According to r2SCAN+SOC, neutral antisite Ba on the Ca sublattice (next to 12 Al, 3 Ba and 1 Ca) in rhombohedral ordered Ba0.25Ca0.75Al2 in R3m (48-atom cell, from the pure elements) has a formation energy E_f of 0.33 eV.

At the PET-MAD-S 1.6 (machine-learned potential) level, neutral interstitial B in monoclinic Hf4Zr3N8 in C2/m (30-atom cell, from the pure elements) shows a formation energy E_f of 2.09 eV.

According to mBEEF, a Cd-for-Mg substitution in tetragonal MgPt2Ga in I4/mmm (1 in 8) has a density of electronic states g(E) within roughly 0.4 eV on either side of the Fermi level of 0.246 states/eV per atom.

At the DFT-HSE06 level, a Ge-for-B substitution in monoclinic LiSrBO3 in P21/c (1 in 4) shows a unit-cell edge length a of 6.714 Å, a b-axis lattice constant of 6.860 Å, a lattice parameter c of 7.825 Å, an average of the 3 shortest interatomic distances from the doping site of 1.750 Å and a ΔV/V (per-atom volumes) of 6.267 %.

At the DFT (LDA) level, a neutral vacancy on the La sublattice (site 1 of 2) in trigonal La2Y3LuO9 in P3m1 (45-atom cell, from the pure elements) (remark: doubtful: it includes the strain energy of another functional's geometry) shows a formation energy E_f of 13.38 eV.

At the DFT-PBEsol level, a neutral vacancy on the Si sublattice (next to 2 Ge, 2 Mo, 6 Ru and 4 Si) in monoclinic Mo2Ru3Si3Ge2 in P2/m (30-atom cell, from the pure elements) shows a formation energy E_f of 1.90 eV.

At the DFT-HSE06 level, a Bi-for-Ti substitution (site 1 of 4) in trigonal HfTi4NbN6 in P3m1 (1 in 16) shows a density of electronic states g(E) within roughly 0.4 eV on either side of the Fermi level of 0.320 states/eV per atom.

According to DFT-r2SCAN, rhombohedral Ir4Ni in R-3m has a computed bandgap of 0.00 eV.

At the DFT-r2SCAN level, monoclinic Ba2Sr2SnS5 in Cm (remark: doubtful) shows a spectral reflectance at 589 nm of 27.47 % and an imaginary refractive index (589 nm) of 1.422.

At the DFT-HSE06 level, monoclinic Tl2PbHfSe4 in C2/c shows a computed largest gap near E_F of 1.102 eV and a computed HOMO-LUMO gap of 1.102 eV.

At the DFT (LDA) level, a monoclinic Mg2ZnTe3(010) slab in Cc (6.7 Å film) (remark: doubtful: it includes the strain energy of another functional's geometry) shows a γ_surf of 0.47 J m⁻².

According to sX-LDA, a monoclinic IrSbP(010) slab in P21/c (6.2 Å film) has a computed direct band gap of 0.806 eV.

According to DFT (LDA), Sc6O3N2 in C2/m has a density of electronic states g(E) within roughly 0.4 eV on either side of the Fermi level of 0.363 states/eV per atom.

According to DFT-HSE06, a Pb-for-Ti substitution (11-fold site) in hexagonal Ti2Sn in P63/mmc (1 in 24) has a density of electronic states g(E) within roughly 0.4 eV on either side of the Fermi level of 0.517 states/eV per atom.

At the DFT (LDA) level, a Pb-for-As substitution in triclinic Pd3As in P1 (1 in 8) shows a density of electronic states g(E) within roughly 0.4 eV on either side of the Fermi level of 0.459 states/eV per atom.

At the SevenNet-0 (machine-learned potential) level, a neutral O vacancy in Ba2MgSeO6 in Fm-3m (40-atom cell, from the pure elements) shows a formation energy E_f of 2.14 eV.

According to MGGAC, an As-for-Te substitution (site 3 of 6) in orthorhombic MgCd2Zn3Te6 in Pmm2 (1 in 12) (remark: doubtful) has a net magnetic moment of the simulation cell (spin only) of 0.420 Bohr magnetons and a maximum site-projected spin moment of 0.069 Bohr magnetons.

At the PET-OMAD-S (machine-learned potential) level, Cd5HgS5Se in Pm shows a transverse wave speed c_T in a polycrystalline solid of 1.707 km s⁻¹ and a Debye temperature from elastic constants of 195.1 K.

At the DFT-r2SCAN level, the (11-20) surface of Ta2W3Mo4 in P-3m1 (4.5 Å film) shows a computed bandgap of 0.00 eV.

At the PET-OMat-S (machine-learned potential) level, trigonal Pt4Cu3Al3 in P3m1 shows a bulk modulus B_0 of 148 GPa.

According to DFT-PBEsol, the (110) surface of Ti2Al3 in P4/m (8.9 Å film) has a density of electronic states g(E) within roughly 0.2 eV on either side of the Fermi level of 1.004 states/eV per atom.

At the DFT-HSE06 level, rhombohedral Co3Zn2Ge2 in R-3m shows a density of electronic states g(E) within roughly 0.4 eV on either side of the Fermi level of 0.390 states/eV per atom.

At the DD-RSH-CAM level, a Cd-for-Zn substitution in monoclinic Y2ZnO4 in C2/m (1 in 4) shows a computed largest gap near E_F of 5.697 eV and a computed HOMO-LUMO gap of 5.697 eV.

At the r2SCAN+rVV10 level, a Zn-for-Sb substitution (site 1 of 3) in monoclinic BiSb3S6 in P21/m (1 in 12) shows a ΔE_sub of -0.02 eV.